Simulation summary

Within DD-RSH-CAM, Ag on Si's site in 3C-SiC [F-43m] is found to have a d_min(Ag–C), q = -2 of 2.15 Å and a distance of the Ag atom from the lattice site, charge -2 of 0.01 Å.